HSE06 on r²SCAN geometries run on a-InGaO (In:Ga = 1:1), O atom (bonded to 4 In; 2.37 Å from the defect) at an O vacancy holding one H (charge +1; as H on metal; the missing O was bonded to 3 In and 1 Ga; nearest metals In at 2.5 Å, In at 2.5 Å, In at 2.7 Å, Ga at 2.7 Å and In at 3.0 Å) (remark: such values missed their lab check; a learned potential made the glass; includes a lasting rearrangement of the glass) finished: nuclear quadrupole coupling constant C_Q of ¹⁷O = -2.53 MHz
DFT (r2SCAN) run on polar orthorhombic (Pca21) Hf₀.₇₅Zr₀.₂₅O₂ with Ca on 3.12% of the cation sites and compensating vacancies on 1.56% of the O sites, stress-free, one quasi-random Hf23Zr8CaO63 cell (remark: not checked against measurements) finished: isotropic aggregate bulk modulus, (KV + KR)/2 = 212 GPa, GH = 108 GPa